DFT results

Hg2Ge (Fm-3m) by DFT (PBE) -> density of states within about 0.2 eV of the Fermi level 0.401 states/eV per atom, mean Fermi velocity 8.838 10⁵ m/s